Computed values

When cinnabar-type HgSe is calculated with PBEsol (remark: doubtful), the average ε_∞ is 13.87 and the zero-frequency electronic refractive index (directional average) is 3.725. Measurements on HgSe (F-43m) find an electronic permittivity of 12 and a refractive index of 3.46 (at 589 nm).

When CoNb (space group P-6m2) is calculated with PBEsol, the atomic volume is 13.9 Å3/atom.